## diamond cubic elemental silicon, Zn_Si–Bi_Si pair, lowest formation energy configuration for each q
DD-r2SCAN results
lowest of the three principal elastic dipole components, charge -1, Fermi level pinned to the VBM (positive = lattice dilation): 9.1 eV
intermediate principal component of the defect elastic dipole in charge state -1, Fermi energy at the valence-band maximum, positive for a defect that expands the host: 10.3 eV
largest eigenvalue of the defect force-dipole tensor at charge -1, with the Fermi level at the valence band edge (positive when the defect expands the lattice): 10.3 eV

## bixbyite diindium trioxide [Ia-3], Cd_In, at the In site with 6 O neighbors (average distance 2.19 Å), spin moment 1 μB in the 0 charge state and 0 μB in the -1 charge state
HISS results
remark: the host also self-traps holes; such values missed their lab check
photon energy of vertical emission on hole capture at charge -1, if radiative: 0.40 eV
vertical excitation energy from the VBM to the defect level, initial charge state 0: 1.79 eV

## C2H5(ads) → CH3CH(ads) + H(ads) on Al-terminated NiAl(100)
harmonic transition-state theory on optB88-vdW//rev-vdW-DF2 results
remark: the same calculation in rev-vdW-DF2 missed its lab check on barriers
log10(kf/s⁻¹) at 200 °C: -0.1
log10(kf/s⁻¹) at 300 °C: 2.1
log10(kf/s⁻¹) at 400 °C: 3.6
log10 of the site-normalized backward rate constant in s⁻¹ at unit coverages, 300 °C: 0.0

## atomic H adsorbed on Si-terminated MnP-type RhSi(011) (axes b < a < c) precovered with 4.4 PF3 per nm², surface cell area 1.58 nm²
r2SCAN+rVV10//rev-vdW-DF2 results
remark: the same calculation in rev-vdW-DF2 missed its lab check on clean surfaces
formation energy w.r.t. H2 gas: -0.42 eV
shift in adsorption energy vs. the clean surface (positive if weaker): -0.05 eV

## gaseous TaCl4(Me-amd), name: tetrachloro(N,N'-dimethylacetamidinato)tantalum
ωB97M-V//ωB97X-D3(BJ) results
proportion of N 2p character in the vertically ionised molecular orbital: 77 %
proportion of H 1s character in the vertically ionised molecular orbital: 10 %
proportion of Cl 3p character in the vertically ionised molecular orbital: 8 %
RMS radius of the vertically ionized orbital: 1.9 Å

## 4H-carborundum, Vac_Si–F_C pair, 4H polytype, charge -3, on the Si site with 4 C at 1.88 to 1.89 Å and the C site with 4 Si at 1.88 to 1.90 Å, atom: Si with 1 F at 1.62 Å and 3 C at 1.83 to 1.88 Å, 1.6 Å from the defect
HSE06 ΔSCF on r2SCAN geometries results
remark: such values missed their lab check; the frozen core may make Si's shifts 10 to 20% too large
Si 2p XPS chemical shift vs. the equivalent site in the defect-free crystal: -0.21 eV
Si 2p core-level binding energy shift relative to the average over Si sites in the perfect crystal: -0.23 eV

## Zr substituting for Hf at the (100) twin boundary in monoclinic HfO2, charge 0, one solute atom per 1.10 nm²
r2SCAN results
remark: not checked against measurements
free-surface minus interface segregation energy per solute atom (Rice-Wang, negative = embrittling), with the most stable site on either fracture surface: -0.17 eV
change in ideal work of separation per area, solute in its most stable free-surface site on either side: -0.02 J/m2
E_seg^FS (substitutional in bulk HfO2 → lowest-energy site on either fracture surface, negative = bound): -0.18 eV

## amorphous In-Ga oxide (In:Ga = 2:1), O atom (bonded to 3 In; 3.89 Å from the defect) at interstitial H (charge -1; as a hydroxyl; nearest metals In at 2.8 Å, In at 2.8 Å, In at 3.0 Å, In at 3.0 Å and In at 3.2 Å)
HSE06 on r2SCAN geometries results
remark: such values missed their lab check; a learned potential made the glass; metals trap two of the electrons, and in HSE06 such forms are almost never as stable as charge +1; includes a lasting rearrangement of the glass
nuclear quadrupole coupling constant C_Q of ¹⁷O: 5.50 MHz

## gaseous WF6(thf), name: hexafluoro(tetrahydrofuran)tungsten
ωB97M-V//ωB97X-D3(BJ) results
energy of the optimised cation (weakly bound fragments) relative to the cation at the neutral geometry: -1.59 eV
energy change of the anion on relaxation from the neutral geometry (anion consists of weakly bound fragments): -1.25 eV

## NiI2(ads) → NiI(ads) + I(ads) on NiSi(010) (Ni/Si termination, b < a < c)
RPBE//rev-vdW-DF2 results
forward activation barrier from the adsorbed reactant: 0.16 eV

## the reactant complex of the gas-phase ligand exchange NiCp(NO) + AlH3 → NiH(NO) + AlH2Cp, singlet
PBE0-D3(BJ)//ωB97X-D3(BJ) results
remark: not checked against measurements; spin-contaminated
ΔH(298 K) relative to separated reactants: -28.6 kJ mol⁻¹

## Ir(111), with a quarter layer of O in fcc hollows (2×2), band of the bend of CH bonded to two C and Ir (the 6th highest in wavenumber of 6 such; 3 modes per cell) at the reacting site after the step RuCp2 → Ru(C5H5)* + C5H5*, cell area 1.0 nm²
rev-vdW-DF2 results
remark: not checked against measurements; the product may have lower forms
IR intensity per cell from the dynamic dipole normal to the surface: 7.0 km/mol

## adsorbate-free Ta (110) facet, surface Ta atom (bonded to 10 Ta, and to Zn of the adsorbate; level with the adsorbate-free surface's top heavy atom; one of 3 alike) beside reacted ZnEt2 (split into C2H5Zn (on Ta) and C2H5 (on Ta)), surface concentration Γ = 0.81 nm⁻²
PBEsol ΔSCF on r2SCAN+rVV10 geometries results
remark: its lab check passed, but had no case like this; other products may be lower
Ta 4f7/2 BE (vs. EF, one-point calibration to experiment): 21.87 eV
binding energy offset of the tantalum 4f7/2 photoemission peak from the substrate's own peak: 0.30 eV

## wurtzite aluminium nitride, Zr_Al–Ge_Al pair, charge -1, spin 1/2, about Cs symmetry, nucleus: Zr with 4 N at 2.01 to 2.28 Å and 1 Ge at 2.60 Å, part of the defect and with the most spin
DD-PBE0 on HSE06 geometries results
remark: not checked against measurements
CQ(⁹¹Zr): 38.2 MHz

## (10-10) face of α-quartz SiO2 carrying 7.6 vicinal silanol groups per nm², etch step (*O)2SiF2 + HF(g) + H2O(g) → (*O)SiF3 + *OH + H2O(g) (HF breaking the Si-O back bond, with H2O as the proton's relay; once the site has reacted with 1 HF), 1.31 nm² surface cell
RPBE//r2SCAN+rVV10 results
remark: r2SCAN+rVV10 missed its lab check on barriers; a lower path may exist
ΔE‡ relative to the adsorbed reactants: 1.84 eV
transition-state energy relative to the separated reactants: 1.03 eV
energy barrier for the back reaction from the adsorbed product complex: 0.64 eV

## AlSc [Pm-3m], Ge diffusing by the vacancy mechanism, at an Al lattice site with a paired Al vacancy, rich limits bounded by the pure elements or by spontaneously forming vacancies, no competing compounds included
r2SCAN results
remark: this method missed its lab check; the whole cell distorts, so it may depend on the cell's size; an upper bound; diffusion in real samples may be far faster
diffusion activation energy at the equilibrium vacancy concentration under Sc-rich conditions: 2.91 eV
diffusion activation energy at the equilibrium vacancy concentration under Al-rich conditions: 3.89 eV

## amorphous AlOF, ligand transfer F* + Ga(CH3)3 → CH3* + GaF(CH3)2, which hands CH3 to a top Al atom (originally bonded to 4 F and 2 O), 1.39 nm² surface cell
transition-state theory on rev-vdW-DF2//r2SCAN+rVV10 results
remark: r2SCAN+rVV10 missed its lab check on barriers; a higher saddle may lie on the way; a lower path may exist; one site of one small amorphous model; the barrier may be largely the molecule's release from another site; the products lie above the transition state; the starting site has a lower form
log10 of the rate coefficient in s⁻¹ for crossing the activation barrier from the adsorbed state, 150 °C: 2.8
log10 of the rate coefficient in s⁻¹ for crossing the activation barrier from the adsorbed state, 250 °C: 4.6
log10 of the rate coefficient in s⁻¹ for crossing the activation barrier from the adsorbed state, 350 °C: 5.7

## the gas-phase ion-pair formation e⁻ + WCl2Br3 → WClBr3⁺ + Cl⁻ + e⁻
CCSD(T)//ωB97X-D3(BJ) results
remark: not checked against measurements; some of this molecule's thresholds have a large triples correction
thermochemical reaction threshold ΔE(0 K): 7.01 eV

## amorphous InGaZnO4 with 6.9 OH per nm², C atom (bonded to 2 H, N and C; C-N 1.50 Å, C-C 1.52 Å; one of 2 alike) of intact adsorbed SiH2(NEt2)2, coverage 0.43 per nm²
HSE06 ΔSCF on r2SCAN+rVV10 geometries results
remark: not checked against measurements; one small patch, and a learned potential made the glass; the surface is metastable, as it has a lower form; at best metastable, as a reacted form is lower; a bond of the surface opens
C 1s binding energy shift relative to gas-phase SiH2[N(C2H5)2]2 (C bonded to 2 H, N and C): -0.81 eV

## single Ti adatom on clean α-Al2O3(0001)
transition-state theory on HSE06//r2SCAN+rVV10 with r2SCAN+rVV10's prefactor results
remark: the same calculation in r2SCAN+rVV10 missed its lab check on barriers
adatom hop rate per path along the easy diffusion direction at 25 °C: 0.00013 s⁻¹
adatom hop rate per path along the easy diffusion direction at 100 °C: 0.30 s⁻¹
adatom hop rate per path along the easy diffusion direction at 250 °C: 2000 s⁻¹
adatom hop rate per path along the easy diffusion direction at 400 °C: 270000 s⁻¹

## reaction Ru(CH2CHCHCH2)(PhEt)* → Ru(CH2CHCHCH2)* + PhEt* on Ru(10-15) precovered with 5.9 O per nm², 1.69 nm² cell, PhEt: ethylbenzene
harmonic transition-state theory on RPBE//rev-vdW-DF2 results
remark: the layer rearranges into a higher form than its reference, and a lower one may exist; the search may have missed a lower arrangement of the layer; a lower path, on which other bonds change too, may exist; only an estimate, as no saddle converged; may be too fast, as any rise to the separated fragments isn't counted
log10(kf/s⁻¹) at 200 °C: 4.6
log10(kf/s⁻¹) at 300 °C: 6.0
log10(kf/s⁻¹) at 400 °C: 7.0
decadic logarithm of the reactive sticking coefficient at 300 °C in the absence of blocking by the layer: -11.5

## amorphous Ta3N5 with one added Ge atom, averaged over cells with only the lowest-energy site of each counted
DD-PBE0 on r2SCAN geometries results
remark: not checked against measurements; a learned potential made the glass; charge or spin leaves the guest in some cells; a charge between them is left out, as it didn't stay on the guest
charge-state transition level (4+/2+) referenced to the VBM: 1.46 eV

## bare InAs(110), etch step CH2F2(g) → CH2F (on 1 As) + F (on 1 In) (CH2F2 breaking its C-F bond), 1.57 nm² cell
RPBE//r2SCAN+rVV10 results
remark: not checked against measurements
E_ads = E(surface + reactant) − E(surface) − E(reactant): 0.06 eV
relative energy of the product (separated reactants = 0): -0.25 eV

## bare rutile GeO2(110), ordered monolayer of the alcohol C12H26O (R-OH → RO* + H*, R = dodecyl, H* on a surface anion), surface density 4.2 molecules per nm², 3 in each cell
r2SCAN+rVV10 on rev-vdW-DF2 geometries results
remark: this kind of calculation missed its lab check; sensitive to the slab's thickness; such changes were mostly too negative; protons moved, so the layer isn't quite the equation's product
coating-induced vacuum level shift without band bending: -2.27 eV

## a-GeSe, one H2 molecule, at the minimum-energy site of one simulation cell, centre 3.35 Å from the closest atom of the guest-free glass, closest contact H···Se = 3.09 Å
r2SCAN+rVV10 results
remark: not checked against measurements; a learned potential made the glass
solution energy E_sol (gas-phase reference, negative = bound): -0.10 eV
vibrational zero-point contribution to the solution energy E_sol: 0.05 eV

## a-InGaZnO (In:Ga:Zn = 3:1:1), O atom (neighbours In at 2.04 Å (which has 4 O), In at 2.12 Å (5 O), In at 2.15 Å (5 O); 2.58 Å from the defect) at an O vacancy (charge +2; the missing O was bonded to 3 In; nearest metals In at 2.4 Å, In at 2.5 Å, In at 3.0 Å, Zn at 3.1 Å and In at 3.2 Å)
r2SCAN results
remark: not checked against measurements; a learned potential made the glass; without the cell's charged background, about 0.2 eV higher per unit of positive charge; with the core hole its sign may differ
initial-state O 1s core-level shift (CLS) from the mean O binding energy in the defect-free film: 0.39 eV
O 1s binding energy shift without final-state effects, relative to the same atom in the absence of the defect: 0.62 eV

## clean GaSb(110), neutral Sn atom on Ga's site, 1.58 nm² cell
r2SCAN+rVV10 results
remark: this method missed its lab check
total-energy difference E_surface layer − E_6th layer: -0.91 eV
segregation energy from the sixth atomic layer to the second atomic layer, negative if favourable: -0.33 eV
E_seg(6→3), negative = favourable: -0.23 eV
ΔE_seg (L6 → L4), <0 favourable: -0.12 eV

## ruthenium monoaluminide [Pm-3m], randomly distributed substitutional Hf on Al sites, 2.8 defects per 100 lattice sites, i.e. 6% of the Al sublattice
PBEsol results
theoretical density: 8.46 g cm⁻³
volume dilatation referred to a perfect lattice of as many sites (uncertain by no less than 0.5 percentage points): 1.6 %

## C2H5(ads) on I-precovered Rh(111) with an I areal density of 5.0 × 10^14 cm⁻², surface cell area 1.01 nm²
rev-vdW-DF2 results
closest C(ads)–Rh(surf) contact: 2.12 Å
length of the longest C-H bond within the adsorbed species: 1.11 Å
r(C–C) within the adsorbate: 1.51 Å

## O interstitial near the o-Hf0.5Zr0.5O2(100)/a-Al2O3 interface, 4.1 Å into the amorphous Al2O3 from interface 1, bonded to 3 Al at charge 0, bonded to 3 Al at charge -2, Fermi level at the VBM of orthorhombic Hf0.5Zr0.5O2, against O2 molecules
HSE06 results
remark: one site in one model; its depth differs with its charge; not checked against measurements
ΔEf, charge state -1: 3.73 eV

## adsorbate-free Cu (111) facet, Ta atom (in C8H24N4Ta; bonded to 4 N, and to Cu of the surface) of the adsorbed product of the step Ta(NMe2)5 → Ta(NMe2)4* + NMe2*, surface concentration Γ = 1.14 nm⁻²
r2SCAN+rVV10 results
remark: the product may have lower forms
d_min(Ta–N): 1.95 Å
length of the longest tantalum–nitrogen bond: 2.01 Å
Ta–Cu bond length to the surface: 3.39 Å
height z (z = 0 at the top heavy atom of the adsorbate-free surface): 3.5 Å

## 2H-WSe2:Br (P63/mmc, [Br] = 3.2×10²⁰ cm⁻³, 1% of Se sites), bulk layered material, ordered neutral dopants, lattice constants fixed at pristine r2SCAN+rVV10 values, SOC neglected
TASK on r2SCAN+rVV10 geometries results
remark: not checked against measurements; its carriers are neither clearly free nor bound
magnetic moment per dopant atom: 0.56 μB
local spin moment m_Br: 0.01 μB
magnetic moment on the atoms neighboring Br: 0.39 μB